First-principles data

Si(100)-2×1 fully covered by Br-Si-Si-Br dimers, one impact of a neutral 25 eV Cl atom, vertical incidence, aimed 0.1 Å from the highest Si, line passing 0.77 Å from an Br at z = +2.1 Å and 0.10 Å from an Si at z = 0 (z up from the top), slab 0 K | PBEsol on r2SCAN geometries (remark: not checked against measurements; one trajectory, not a mean) | E(relaxed slab) + E(departed species at rest) − E(initial slab) − E(free projectile) 3.22 eV
α-cristobalite SiO2(101) with 4.9 single silanols per nm², after adding 2.5 HF per nm², one impact of a neutral 50 eV Ar atom, incident along the normal, on a line that passes 1.30 Å from O 1.1 Å below the top and 0.26 Å from Si 2.1 Å below the top, slab at 0 K | r2SCAN+rVV10 on r2SCAN geometries (remark: not checked against measurements; a longer run might end differently; one trajectory, not a mean) | E(relaxed slab) + E(departed species at rest) − E(initial slab) − E(free projectile) 4.77 eV
reorganized amorphous Si3N4 network with fluorine and NH present, one impact of a neutral 25 eV He atom, at normal incidence onto a 0 K slab, aimed 0.1 Å from the highest Si, flight line 0.69 Å from F (height 0.6 Å above the top) and 0.10 Å from Si (depth 0.8 Å below the top) | r2SCAN+rVV10 on r2SCAN geometries (remark: not checked against measurements; one trajectory, not a mean; a learned potential made the glass) | E(relaxed slab) + E(departed species at rest) − E(initial slab) − E(free projectile) 2.68 eV
fluorinated (-111) facet of m-HfO2 carrying 18.3 F per nm², one impact of a neutral 50 eV Ar atom, incident along the normal, aimed at a point 0.1 Å from the middle of the widest gap between the top atoms, on a line that passes 1.73 Å from F 1.0 Å above the top and 1.85 Å from F 0.3 Å above the top, slab at 0 K | RPBE on r2SCAN geometries (remark: not checked against measurements; one trajectory, not a mean) | E(relaxed slab) + E(departed species at rest) − E(initial slab) − E(free projectile) 0.94 eV